Computed values

bixbyite In2O3 (space group Ia-3), Ga-vacancy pair (GaIn–VIn), charge 0, spin 1/2, on the In site with 6 O at a mean 2.19 Å and the In site with 6 O at a mean 2.19 Å, about C1 symmetry, nucleus: In with 6 O at 2.13 to 2.44 Å, 3.28 Å from the atom with the most spin | r2SCAN on HSE06 geometries | indium-115 quadrupole coupling constant eQV_zz/h 197 MHz | ∫(ρ↑ − ρ↓) dV over the atom's Voronoi cell -0.001 electrons
InGaZnO4 (indium gallium zinc oxide) (space group P2/m), Si-Zn pair (SiGa–ZnGa), Ga and Zn ordered in rows, charge +1, spin 1/2, about C1 symmetry, nucleus: In with 6 O at 2.16 to 2.23 Å, 4.63 Å from the atom with the most spin | r2SCAN on HSE06 geometries | indium-115 quadrupole coupling constant eQV_zz/h 176 MHz | ∫(ρ↑ − ρ↓) dV over the atom's Voronoi cell -0.001 electrons